Crystal	Case	Theory	Remark	Surface reaction barrier from the adsorbed reactant, E_act [eV]	Transition-state energy relative to the separated reactants [eV]	Backward reaction barrier [eV]	Overall kinetic barrier (largest cumulative energy climb between any state and a later one) [eV]
clean Si(001)-(2×1) surface	reaction SiH4(g) → SiH3* + H* (dissociative adsorption; SiH3 goes to the Ge atom and H to the Si atom) at the two atoms of one dimer (bare Si and bare Ge), slab model with a 2.36 nm² lateral cell	rev-vdW-DF2//r2SCAN+rVV10	r2SCAN+rVV10 missed its lab check on barriers	0.46	0.03	1.70	0.46